Crystal; Symmetry; System; Theory; Remark; Surface energy per unit area [J/m^2]; measured
rutile-type silica; -; (100)-oriented surface, 6.4 Å film; optB88-vdW; -; 1.61; SiO2 (phase not stated): mean surface energy = 0.287 J/m² (surface free energy in vacuo)
bcc iron; -; (111)-oriented surface, 4.0 Å film; DFT (LDA); doubtful: it includes the strain energy of another functional's geometry; 3.39; Fe (Im-3m): mean surface energy = 1.95 J/m² (in ultra high vacuum or helium)
In2AgKSe2; P-3m1, no. 164; (11-20)-oriented surface, 4.1 Å film; SevenNet-0 (machine-learned potential); -; 0.24; -
Pd2CaAs2; I4/mmm, no. 139; (100)-oriented surface, 8.6 Å film; DFT-PBEsol; -; 0.92; -
SnSiO4; P-421m, no. 113; (100)-oriented surface, 6.7 Å film; r²SCAN+rVV10; doubtful: it includes the strain energy of another functional's geometry; 1.46; -
HfVSi4; Amm2; (010) surface, 7.1 Å film; DFT-PBE; -; 1.62; -
Cu6Ag; C2/m, no. 12; (001)-oriented surface, 11.5 Å film; DFT (LDA); doubtful: it includes the strain energy of another functional's geometry; 2.57; -
delta-iron(II) selenide; -; (11-20)-oriented surface, 5.7 Å film; DFT (LDA); doubtful: it includes the strain energy of another functional's geometry; 1.01; -
Bi2YLi3; P-3m1, no. 164; (10-10)-oriented surface, 4.0 Å film; DFT-PBEsol; doubtful: it includes the strain energy of another functional's geometry; 0.88; -
RbF; Fm-3m; (001) surface, 16.4 Å film; DFT-PBEsol; doubtful: it includes the strain energy of another functional's geometry; 0.21; -
AuLi2Mg3; P-3m1, no. 164; (10-10)-oriented surface, 4.0 Å film; DFT-PBEsol; -; 0.82; -
cesium hexachlorogermanate (Cs2GeCl6); Fm-3m, no. 225; (111)-oriented surface, 17.1 Å film; DFT-PBE; doubtful: it includes the strain energy of another functional's geometry; 0.00; -